amorphous InGaZnO₄ with a low mass density of 5.24 g cm⁻³, Ga atom (with a share of the trapped electrons; neighbours O at 1.93, 2.02 and 2.05 Å; nearest metal Zn at 2.47 Å; 1.67 Å from the defect) at an O vacancy holding one H (charge -1; as H on metal; the missing O was bonded to 2 Ga and 1 Zn; nearest metals Zn at 1.5 Å, Ga at 1.7 Å, Ga at 2.1 Å, In at 3.3 Å and In at 3.8 Å)
functional: LAK ΔSCF on r2SCAN geometries
remark: not checked against measurements; a learned potential made the glass; metals trap two of the electrons, and in HSE06 such forms are almost never as stable as charge +1; without the cell's charged background, about 0.2 eV higher per unit of positive charge
gallium 2p core-level binding energy minus its mean value in the film without defects: -0.45 eV

a-Ga₂O₃, Ga atom (neighbours O at 1.89, 1.92 and 1.97 Å; H at 1.55 Å; nearest metal Ga at 3.12 Å; 1.55 Å from the defect) at interstitial H (charge -1; as H on metal; nearest metals Ga at 1.6 Å, Ga at 2.4 Å, Ga at 2.6 Å, Ga at 2.9 Å and Ga at 2.9 Å)
functional: HSE06 ΔSCF on r2SCAN geometries
remark: not checked against measurements; a learned potential made the glass; the structure isn't a minimum in HSE06; usually not the lowest form at this charge; without the cell's charged background, about 0.2 eV higher per unit of positive charge
gallium 2p core-level binding energy minus its mean value in the film without defects: -0.34 eV